First-principles data

Formula & Symmetry & Method & Result \\
\hline
tetragonal CuGa$_2$AsS$_2$ & I$\bar{4}$m2 & ensemble Monte Carlo (on r²SCAN's valleys corrected by HSE06) & percentage fall in electron velocity from its maximum on doubling the field at 600 K 26 %; maximum electron drift velocity (T = 600 K) 1.102 10⁷ cm/s; electric field to reach 90% of the maximum electron drift velocity at 600 K 20 kV/cm; electron drift mobility in the field direction from Monte Carlo simulation at 600 K 660 cm²/Vs; field strength at which the electron velocity peaks at 600 K 28 kV/cm; average energy per electron at 600 K in an electric field of 100 kV/cm 0.612 eV \\
Ag3NSeO3 & R3c & ensemble Monte Carlo (on r²SCAN's valleys corrected by HSE06) & percentage fall in electron velocity from its maximum on doubling the field at 600 K 24 %; maximum electron drift velocity (T = 600 K) 0.991 10⁷ cm/s; electric field to reach 90% of the maximum electron drift velocity at 600 K 260 kV/cm; electron drift mobility in the field direction from Monte Carlo simulation at 600 K 40 cm²/Vs; field strength at which the electron velocity peaks at 600 K 360 kV/cm; average energy per electron at 600 K in an electric field of 100 kV/cm 0.096 eV \\
tetragonal CuHg$_2$BS$_4$ & I$\bar{4}$ & ensemble Monte Carlo (on r²SCAN's valleys corrected by HSE06) & percentage fall in electron velocity from its maximum on doubling the field at 600 K 12 %; maximum electron drift velocity (T = 600 K) 0.946 10⁷ cm/s; electric field to reach 90% of the maximum electron drift velocity at 600 K 33 kV/cm; electron drift mobility in the field direction from Monte Carlo simulation at 600 K 320 cm²/Vs; average energy per electron at 600 K in an electric field of 100 kV/cm 0.478 eV; average electron velocity over the first 50 nm at 100 kV/cm and 600 K 1.68 10⁷ cm/s \\
zinc-blende GaAs & F-43m & ensemble Monte Carlo (on r²SCAN's valleys corrected by HSE06) & percentage fall in electron velocity from its maximum on doubling the field at 600 K 24 %; maximum electron drift velocity (T = 600 K) 1.096 10⁷ cm/s; electric field to reach 90% of the maximum electron drift velocity at 600 K 3.0 kV/cm; electron drift mobility in the field direction from Monte Carlo simulation at 600 K 4000 cm²/Vs; field strength at which the electron velocity peaks at 600 K 4.5 kV/cm; average energy per electron at 600 K in an electric field of 100 kV/cm 0.757 eV \\